DFT results

orthorhombic Al1 N7 Sc6 (No. 71) / r2SCAN / lattice constant a 3.133 Å / lattice constant b 4.470 Å / lattice constant c 21.94 Å
rhombohedral Cr2 O11 Ta2 (No. 166), two-dimensional crystal, number of layers: 1 / r2SCAN+D3(BJ) / electron affinity 6.46 eV
orthorhombic O5 Ru1 W1 (100) surface (No. 51), 9.6 Å thick film / CHGNet 0.3.0 (machine-learned potential) / surface energy 0.43 J/m2
tetragonal ordered CoGa0.2Al0.8 (110) surface (No. 123), 6.0 Å thick film / r2SCAN / mean distance to the nearest neighbour 2.413 Å / distance between the film's outermost nuclei 4.411 Å / shortest distance between two atoms 2.363 Å
rhombohedral Nb4 W3 (0001) surface (No. 166), 6.5 Å thick film / PBEsol / surface energy 3.67 J/m2
tetragonal Li2 Se4 Sn1 Sr1 (No. 121), neutral Li interstitial (Li_i), 32-atom host supercell, chemical potentials taken from the elemental phases / rev-vdW-DF2 (remark: doubtful: it includes the strain energy of another functional's geometry) / formation energy -0.19 eV
orthorhombic Pb3 S1 Se3 Sn1 (No. 25), P atom occupying a Se lattice site (P_Se) (site 2 of 3), 1 out of 12 / r2SCAN+rVV10 (remark: doubtful: the cells may differ in a second way, such as a distortion that only some of them made, so their differences needn't come from the stated change) / substitution energy 1.33 eV
Zr2Zn3 (P4/mbm) / v2-sregTM / density of states within about 0.4 eV of the Fermi level 0.491 states/eV per atom
Nb (niobium metal), (111)-oriented film, ≈11 Å thick, Nb → W substitution at the outermost Nb sites / LDA / computed band gap 0.00 eV
MnCoPt6Pd2Ni2 (Pm) / r2SCAN / computed band gap 0.00 eV
tetragonal Br4 Cl2 Rb2 Te1 (101) surface (No. 87), 18.3 Å thick film / rev-vdW-DF2 / electron affinity 4.05 eV
rhombohedral Au9 Bi1 In3 Sb2 (No. 146) / SevenNet-l3i5 (machine-learned potential) / formation energy -0.10 eV/atom